| Formula | Space group | Method | Centre of the most intense infrared absorption band [1/cm] | Integrated intensity of the strongest infrared absorption band [km/mol] | Total IR intensity [km/mol] | Highest LO frequency of the IR-active modes [1/cm] |
|---|---|---|---|---|---|---|
| trigonal BaMgO8Si2Sr2 | No. 164 | DFT (r2SCAN) | 887 | 2705 | 8846 | 1078 |
| monoclinic ZnC4O4·2H2O | No. 15 | DFT (r2SCAN) | 3528 | 2409 | 11729 | 3564 |
| monoclinic GaO5SbSr | No. 15 | DFT (r2SCAN) | 679 | 808 | 5316 | 826 |
| cubic Na3AsS3 (sodium thioarsenite) | No. 198 | DFT (r2SCAN) | 343 | 407 | 1618 | 377 |
| rhombohedral S3SbTl3 | No. 160 | r2SCAN+rVV10 and r2SCAN | 168 | 1205 | 2908 | 332 |
| trigonal AlPSi | No. 156 | DFT (r2SCAN) | 436 | 461 | 1040 | 504 |
| trigonal Cs2TiF6 (caesium hexafluorotitanate) | No. 164 | DFT (r2SCAN) | 558 | 1589 | 2799 | 647 |
| triclinic Cr(N2H5)2(SO4)2 (chromium(II) hydrazinium sulfate) | No. 2 | r2SCAN+rVV10 and HSE06 | 3071 | 2886 | 18168 | 3437 |
| orthorhombic As2BaCaMg | No. 36 | r2SCAN+rVV10 and r2SCAN | 185 | 401 | 1598 | 310 |
| rhombohedral AgNO3 (silver(I) nitrate) | No. 161 | DFT (r2SCAN) | 1316 | 2399 | 2786 | 1420 |
| tetragonal CsNaTe | No. 129 | r2SCAN+rVV10 and r2SCAN | 145 | 142 | 249 | 187 |
| rhombohedral IrO6Sr3Y | No. 167 | DFT (r2SCAN) | 394 | 1767 | 6415 | 601 |
| CaHf2WO8 | Cmmm | DFT (r2SCAN) | 208 | 2910 | 17706 | 811 |
| triclinic Ba4Co3NbO12 | No. 1 | r2SCAN+U and PBEsol+U | 490 | 2658 | 22486 | 790 |
| CaCo2F6 | P-31m | r2SCAN+U and HSE06 | 368 | 1173 | 2120 | 514 |
| monoclinic Ca3O8Ta2 | No. 15 | DFT (r2SCAN) | 532 | 1094 | 11077 | 789 |
| SrSi2B2O8 | Pnma | DFT (r2SCAN) | 930 | 2321 | 11299 | 1217 |
| CoCO3 | R-3c | r2SCAN+U and HSE06 | 1405 | 3188 | 3964 | 1574 |
| tetragonal diarsenic pentoxide | - | DFT (r2SCAN) | 795 | 1605 | 5366 | 956 |
| tetragonal BaCu4O17P4Ti | No. 90 | r2SCAN and HSE06 | 1027 | 6280 | 21195 | 1189 |
| triclinic Bi2Ca2O5 | No. 2 | DFT (r2SCAN) | 494 | 495 | 6990 | 659 |
| tetragonal CaO4SrTi | No. 107 | DFT (r2SCAN) | 41 | 2292 | 10276 | 774 |
| triclinic MnO4Ta | No. 2 | r2SCAN+U and HSE06 | 531 | 1064 | 7873 | 866 |
| CsMo2O2(PO4)(P2O7) | P2/c | r2SCAN+U and HSE06 | 1036 | 4125 | 18111 | 1264 |